DFT results

ZrSiO₄ (I4₁/amd, No. 141), (110) biaxial strain, ε = +1.5%; r²SCAN; strain normal to the (110) plane -1.774 %
chalcopyrite AgGaTe₂, (110) biaxial strain, ε = -1.5%; HSE06; strain normal to the (110) plane 1.285 %
AuCuIn₄ (P4/mmm, No. 123), (110) biaxial strain, ε = +0.5%; r²SCAN; strain normal to the (110) plane -0.549 %
RuIn3 (P42/mnm), +2.4% biaxial strain in the (110) plane; r²SCAN; strain normal to the (110) plane -1.510 %